Formula  Symmetry  Case  Theory  Remark  Result
Pr$_{2}$CN$_{2}$O$_{2}$  P$\bar{3}$m1  +0.75% uniaxial strain along [11-20]  SevenNet-0 (machine-learned potential)  -  E$_{strained}$ − E$_{unstrained}$ 0.285 meV/atom; axial stress under uniaxial loading (tensile positive) 0.742 GPa
BaNCSCl  P2$_{1}$/m  +3% uniaxial strain along [010]  GGA-PBE  -  E$_{strained}$ − E$_{unstrained}$ 1.701 meV/atom; axial stress under uniaxial loading (tensile positive) 0.779 GPa
Ga$_{3}$PAs$_{2}$  P3m1  +2.25% shear strain between [0001] and [1-100]  CHGNet 0.3.0 (machine-learned potential)  -  E$_{strained}$ − E$_{unstrained}$ 0.172 meV/atom; σ$_{shear}$ 0.133 GPa
Zn$_{5}$NiO$_{6}$  P3m1  -2% biaxial strain in the (0001) plane  rigid-ion Morse (force field)  -  E$_{strained}$ − E$_{unstrained}$ 5.800 meV/atom; mean in-plane normal stress in the tension-positive convention -4.107 GPa
InGaSSe  -  sheet, -1% uniaxial strain along a shortest lattice vector  PET-OMat-S (machine-learned potential)  -  E$_{strained}$ − E$_{unstrained}$ 0.566 meV/atom; uniaxial membrane stress (negative in compression) -0.555 N/m
Na$_{3}$SbS$_{4}$  I$\bar{4}$3m  +1% uniaxial strain along [111]  rev-vdW-DF2  doubtful: the differences between the cells may be largely numerical noise or rounding  E$_{strained}$ − E$_{unstrained}$ -0.574 meV/atom; axial stress under uniaxial loading (tensile positive) -0.142 GPa
Bi$_{4}$S$_{3}$Te$_{3}$  R3m  +1% biaxial strain in the (0001) plane, other dimensions held  MACE-MPA-0+D3(BJ) (machine-learned potential)  -  E$_{strained}$ − E$_{unstrained}$ 1.757 meV/atom; mean in-plane normal stress in the tension-positive convention 0.919 GPa
WS$_{2}$  P6$_{3}$/mmc  +1% biaxial strain in the (0001) plane, other dimensions held  PET-OMat-S+D3(BJ) (machine-learned potential)  -  E$_{strained}$ − E$_{unstrained}$ 3.004 meV/atom; mean in-plane normal stress in the tension-positive convention 2.676 GPa
Ag$_{4}$FCl$_{3}$  P4/mmm  -0.5% biaxial strain in the (110) plane  SevenNet-0 (machine-learned potential)  -  E$_{strained}$ − E$_{unstrained}$ 0.057 meV/atom; mean in-plane normal stress in the tension-positive convention -0.090 GPa
AlN  Fm$\bar{3}$m  +1.6% biaxial strain in the (111) plane, other dimensions held  PET-MAD-S 1.6 (machine-learned potential)  -  E$_{strained}$ − E$_{unstrained}$ 8.040 meV/atom; mean in-plane normal stress in the tension-positive convention 9.652 GPa
Ru$_{3}$NbO$_{8}$  R$\bar{3}$  -3.6% uniaxial strain along [1-100], other dimensions held  GFN1-xTB (tight binding)  -  E$_{strained}$ − E$_{unstrained}$ 8.321 meV/atom; axial stress under uniaxial loading (tensile positive) -8.941 GPa
SnPb$_{4}$Se$_{5}$  I4/mmm  -2% biaxial strain in the (001) plane  GGA-PBE  -  E$_{strained}$ − E$_{unstrained}$ 10.20 meV/atom; mean in-plane normal stress in the tension-positive convention -2.838 GPa